{"formula": "aqueous conversion of [In(C6H4O2)(OH)(H2O)3] (octahedral, singlet, ligand bound by 2 phenolic O) to [In(C6H4O2)(OH)(H2O)4] (pentagonal bipyramidal, singlet, ligand bound by 2 phenolic O)", "case": "balanced by liquid water; ligand, in any protonation state: catecholate", "xc": "PBE0-D3(BJ)/SMD//B3LYP-D4 with no outer waters", "remark": "not checked against measurements", "standard Gibbs free energy change at 25 °C [kJ mol⁻¹]": 25.9}
{"formula": "aqueous conversion of [Ce(SO4)(H2O)7]⁺ (dodecahedral, doublet, ligand bound by 1 sulfuryl O) to [Ce(SO4)(H2O)7]⁺ (capped square antiprismatic, doublet, ligand bound by 2 sulfuryl O)", "case": "ligand, in any protonation state: sulfate", "xc": "ωB97M-V/SMD//B3LYP-D4 with no outer waters", "remark": "not checked against measurements", "standard Gibbs free energy change at 25 °C [kJ mol⁻¹]": 0.4}
{"formula": "the aqueous conversion of [Zr(C2H2O3)(OH)2(H2O)3] (pentagonal bipyramidal, singlet, ligand bound by 1 alcohol O and 1 carboxyl O) to [Zr(C2H2O3)(OH)2(H2O)2] (octahedral, singlet, ligand bound by 1 alcohol O and 1 carboxyl O)", "case": "balanced by liquid water; ligand, in any protonation state: glycolate", "xc": "ωB97M-V/SMD//B3LYP-D4 with 12 explicit outer waters and a learned potential's vibrations", "remark": "not checked against measurements; unsure by about 10 kJ/mol", "standard Gibbs free energy change at 25 °C [kJ mol⁻¹]": 15.0}
{"formula": "the aqueous conversion of [Sn(C2H3N3)(OH)(H2O)2]⁺ (distorted seesaw, singlet, ligand bound by 1 ring N, protonated at ring N) to [Sn(C2H3N3)(OH)(H2O)]⁺ (trigonal pyramidal, singlet, ligand bound by 1 ring N, protonated at ring N)", "case": "balanced by liquid water; ligand, in any protonation state: 1,2,4-triazole", "xc": "LC-ωPBE-D3(BJ)/SMD//B3LYP-D4 with no outer waters", "remark": "not checked against measurements", "standard Gibbs free energy change at 25 °C [kJ mol⁻¹]": -10.5}
{"formula": "the aqueous conversion of [Ti(H3SiO4)(OH)5]²⁻ (octahedral, singlet, ligand bound by 1 O, protonated at O ×3) to [TiO(H2SiO4)(OH)2]²⁻ (tetrahedral, singlet, ligand bound by 1 O, protonated at O ×2)", "case": "balanced by liquid water; ligand, in any protonation state: silicate", "xc": "r2SCAN-D4/SMD//B3LYP-D4 with no outer waters", "remark": "not checked against measurements", "standard Gibbs free energy change at 25 °C [kJ mol⁻¹]": 0.4}
{"formula": "the aqueous conversion of [Ta(NO2)(OH)4(H2O)] (distorted octahedral, singlet, ligand bound by 1 O) to [Ta(NO2)(OH)4(H2O)] (pentagonal bipyramidal, singlet, ligand bound by 2 O)", "case": "ligand, in any protonation state: nitrite", "xc": "ωB97M-V/SMD//B3LYP-D4 with no outer waters", "remark": "not checked against measurements", "standard Gibbs free energy change at 25 °C [kJ mol⁻¹]": 3.3}
{"formula": "the aqueous conversion of [Au(C2H5NO2)(OH)(H2O)2]²⁺ (square planar, singlet, ligand bound by 1 amine N, protonated at carboxyl O) to [Au(C2H4NO2)(H2O)2]²⁺ (square planar, singlet, ligand bound by 1 amine N and 1 carboxyl O)", "case": "balanced by liquid water; ligand, in any protonation state: glycinate", "xc": "ωB97M-V/SMD//B3LYP-D4 with 12 explicit outer waters and a learned potential's vibrations", "remark": "not checked against measurements; unsure by about 10 kJ/mol; a structure keeps a stray imaginary mode", "standard Gibbs free energy change at 25 °C [kJ mol⁻¹]": 7.0}
{"formula": "aqueous conversion of [NbO(OH)4(H2O)]⁻ (distorted octahedral, singlet) to [NbO(OH)4]⁻ (square pyramidal, singlet)", "case": "balanced with H2O(l)", "xc": "PBE0-D3(BJ)/SMD//B3LYP-D4 with no outer waters", "remark": "not checked against measurements", "standard Gibbs free energy change at 25 °C [kJ mol⁻¹]": -9.1}